| crystal | space group | case | functional | remark | result |
|---|---|---|---|---|---|
| Pb3CdTe4 | C2/m | (100) face, 14.6 Å thick layer | DFT-PBE | - | ionization potential 4.11 eV |
| wurtzite H4NF | - | (10-10) face, 11.3 Å thick layer | HSEsol | - | ionization potential 8.13 eV |
| CdBe3SSe3 | R3m | neutral Cd vacancy, 32-atom cell, from the pure elements | SCAN | doubtful: it includes the strain energy of another functional's geometry | formation energy E_f 2.78 eV |
| Fe3Co2 | R-3m | (0001) surface, 12.3 Å film | DFT (r2SCAN) | doubtful: it includes the strain energy of another functional's geometry | surface energy per unit area 2.91 J/m² |
| NbAsP | - | (100)-oriented film, approximately 8 Å thick, indexed in the ordered unit cell, with Sb on the outermost As sites | DFT (LDA) | - | work function 3.97 eV |
| SnGeSi4 | Imm2 | (010) face, 6.0-Å-thick slab passivated with hydrogen | HSE06@PBE | - | calculated Eg^dir 1.587 eV |
| BaNi2As2 | C2/m | (110) face, 11.8 Å thick layer | DFT-PBE | - | mean nearest-neighbour (NN) spacing 2.499 Å; film thickness measured between the outermost atomic centers 10.83 Å; minimum distance between any two atoms 2.281 Å |
| CoMoSi4 | Cmmm | - | DFT-PBEsol | - | mean atomic volume 12.7 A^3/atom |